Formula & Space group & Case & Theory & Remark & Density of states within about 0.2 eV of the Fermi level [states/eV per atom] \\
\hline
beta-AlNi & - & (110) face, t$_{film}$ = 10.2 Å & DFT (LDA) & - & 0.482 \\
CeFe2Si2 & I4/mmm & (101) surface, 7.3 Å film & DFT (LDA) & doubtful & 1.122 \\
MoSi3C4 & P3m1 & (11-20) surface, 4.7 Å film & vdW-DF-C09 & - & 0.303 \\
AuNiSn & - & (001)-cut slab, about 12 Å thick, with antimony in place of the outermost tin & DFT (PBEsol) & doubtful & 0.773 \\